| Formula | Space group | Theory | ε∞ (r2SCAN) |
|---|---|---|---|
| SrSCl | Immm | DFT (r2SCAN) | 3.29 |
| cadmium aluminum selenide | Fd-3m | DFT (r2SCAN) | 6.96 |
| KAgTeS3 | P21/c | DFT (r2SCAN) | 5.41 |
| Cu7TlP16 | P1 | DFT (r2SCAN) | 16.24 |
| CuZn3InS5 | P1 | DFT (r2SCAN) | 6.15 |
| tristrontium tungstate | P21/c | DFT (r2SCAN) | 3.91 |
| tetraindium tritelluride | Pnnm | DFT (r2SCAN) | 17.01 |
| ZnSiN2 | Pmc21 | DFT (r2SCAN) | 4.82 |